{"formula": "amorphous InZnO_x (In/Zn = 2/1)", "case": "In atom (bonded to 6 O; 3.79 Å from the defect) at an O vacancy (charge 0; the missing O was bonded to 4 In; nearest metals In at 2.0 Å, In at 2.0 Å, In at 2.5 Å, In at 2.6 Å and In at 3.3 Å)", "xc": "LAK on r2SCAN geometries", "remark": "such values missed their lab check, which had only other elements; a learned potential made the glass; it may ionize in a larger cell; includes a lasting rearrangement of the glass", "¹¹⁵In quadrupolar coupling constant C_Q [MHz]": 169}
{"formula": "amorphous phase of In-Ga-Zn-O with 10:1:1 cation stoichiometry", "case": "In atom (bonded to 5 O and 1 H; to 5 O without the defect; 2.07 Å from the defect) at an O vacancy with one H 2.5 Å away (charge -1; as H on metal; the missing O was bonded to 2 In and 1 Ga; the metals nearest to the vacant site are In at 1.4 Å, Ga at 1.6 Å, In at 2.2 Å, In at 3.2 Å and In at 3.5 Å)", "xc": "HSE06 on r2SCAN geometries", "remark": "such values missed their lab check, which had only other elements; a learned potential made the glass; metals trap two of the electrons, and in HSE06 such forms are almost never as stable as charge +1", "¹¹⁵In quadrupolar coupling constant C_Q [MHz]": -213}